DFT results

compound; space group; case; theory; remark; result
Ge(100)(2×1) with 0.5 ML SH and 0.5 ML H paired on each dimer, with SH confined to one side of the row; -; "Hf atom (in Cl3Hf; bonded to 3 Cl, and to 2 S of the surface) of the adsorbed product of the step S-H* + HfCl4 → S-HfCl3* + HCl, at a coverage of 0.78/nm²"; r2SCAN on r2SCAN+rVV10 geometries; the product may have lower forms; Bader charge of Hf (ground state) 2.26 e
reaction of adsorbed Ni(CH₂CHCH₂) with adsorbed O to give adsorbed Ni and adsorbed CH₂CHCH₂O on the (111) surface of nickel; -; -; r2SCAN+rVV10//rev-vdW-DF2; "the same calculation in rev-vdW-DF2 missed its lab check; only an estimate, as no saddle converged"; activation barrier from the separately adsorbed reactants 1.51 eV
tetragonal iridium(IV) oxide; #136; vacancy-mediated Ti diffusion, substitutional on the Ir site, paired with V_Ir; optB86b-vdW on r2SCAN geometries; "not checked against measurements; a lower path may be missing; activation energies built on it missed their lab check"; "migration barrier (along [001]) 4.72 eV; upper bound on the migration barrier (in all three dimensions) 4.72 eV; top of the highest hop in which the guest moves (above the lowest guest-vacancy pair) 2.46 eV"
monoclinic indium gallium zinc oxide; #10; substitutional Tc on the Ga site, Ga and Zn ordered in rows, charge 0, spin 2, about Cs symmetry, nucleus: O with 1 Ga at 1.84 Å, 1 Zn at 1.99 Å and 1 Tc at 2.03 Å, 2.03 Å from the atom with the most spin, mean of 2 alike; DD-PBE0 on HSE06 geometries; -; "isotropic ¹⁷O hyperfine coupling a -9.23 MHz; axial ¹⁷O hyperfine coupling b (A∥ = a + 2b) 1.12 MHz; quadrupole coupling eQVzz/h of ¹⁷O 4.01 MHz; net spin on the atom (in its Voronoi cell) 0.148 electrons"
interstitial O near the interface of amorphous Al2O3 on amorphous InGaZnO4; -; 4.4 Å into the amorphous InGaZnO4 from interface 1, bonded to 2 O at charge +2, bonded to 2 Ga + 1 Zn at charge -2; HISS; "one site in one model; a metastable level in HSE06; the defect moves or rebonds away from this site; not converged with the cell's size; the same calculation in HSE06 missed its lab check"; transition level above valence band of amorphous InGaZnO4 (0/-1) 2.49 eV
amorphous 3:2:1 indium-gallium-zinc oxide; -; In atom (bonded to 5 O at 2.04 to 2.27 Å), pristine structure from quench run 7; LAK on r2SCAN geometries; "such values missed their lab check, which had only other elements; a learned potential made the glass"; quadrupole coupling C_Q of ¹¹⁵In -247 MHz
trigonal Al₃Pd₂; #164; D5_13, tensile loading in the [2-1-10] direction under uniaxial stress; r2SCAN; past the first instability in r2SCAN; "transverse strain (along [01-10], at 15% tensile strain) -3.1 %; transverse strain (along [01-10], at 17.5% tensile strain) -3.3 %; transverse strain (along [01-10], at 20% tensile strain) -3.6 %; transverse strain (along [01-10], at 22.5% tensile strain) -3.9 %; transverse strain (along [01-10], at 25% tensile strain) -4.0 %; transverse strain (along [01-10], at 27.5% tensile strain) -4.1 %"
reaction Rh(EtCp)(chd)* → Rh(cyclo[CH2CHCHCHCHCH])(EtCp)* + H* on Rh(100); -; chd: 1,3-cyclohexadiene; r2SCAN+rVV10//rev-vdW-DF2; "the same calculation in rev-vdW-DF2 missed its lab check; a lower path, on which other bonds change too, may exist"; "activation barrier from the adsorbed reactant 1.08 eV; energy of the transition state relative to the gas-phase reactant -1.26 eV"
amorphous 2:3:1 indium-gallium-zinc oxide; -; "Ga atom (with a share of the trapped electrons; neighbours O at 1.88, 1.90 and 2.01 Å; nearest metal Ga at 2.64 Å; 1.57 Å from the defect) at an O vacancy (charge 0; the missing O was bonded to 1 In and 2 Ga; nearest metals Ga at 1.6 Å, Ga at 1.6 Å, In at 2.3 Å, Ga at 3.5 Å and Ga at 3.8 Å)"; LAK on r2SCAN geometries; "such values missed their lab check; a learned potential made the glass; the sign means little, as η is near 1"; "quadrupole coupling C_Q of ⁷¹Ga -21.5 MHz; field-gradient asymmetry η 0.95"
Sr/Mo-codoped ZrO₂ in the antipolar Pbca phase, 3.12 cation% Sr and 3.12 cation% Mo; -; stress-free, Zr₃₀SrMoO₆₄ SQS supercell, one configuration; r2SCAN; not checked against measurements; "shortest edge of the pseudocubic cell 5.057 Å; middle edge of the pseudocubic cell 5.112 Å; longest edge of the pseudocubic cell 5.275 Å"
hexagonal AlTi₂N; #194; substitutional Y on the Al site; PBEsol on r2SCAN geometries; not checked against measurements; solution energy (against bulk Y and bulk Al) 2.03 eV
amorphous In-Zn oxide (In:Zn = 5:1); -; "H atom (of a hydroxyl; nearest O at 0.995 and 1.75 Å; its O has In at 2.17 Å (which has 5 O), In at 2.25 Å (6 O), In at 2.28 Å (6 O)) at interstitial H (charge -1; as a hydroxyl; nearest metals In at 2.6 Å, In at 2.6 Å, In at 2.7 Å, Zn at 2.9 Å and In at 2.9 Å)"; LAK on r2SCAN geometries; "such values missed their lab check, which had only other elements; a learned potential made the glass; it may ionize in a larger cell; metals trap two of the electrons, and in HSE06 such forms are almost never as stable as charge +1; includes a lasting rearrangement of the glass"; "quadrupole coupling C_Q of ²H 0.206 MHz; field-gradient asymmetry η 0.04"